hexagonal VZrC2 (P-6m2, #187)
functional: GGA-PBEsol
ρ × λ (directional average): 17.65 10⁻¹⁶ Ω m²
ab-plane ρ × λ: 28.37 10⁻¹⁶ Ω m²
(ρλ)_c: 10.05 10⁻¹⁶ Ω m²
Poisson's ratio νH in the Hill approximation: 0.340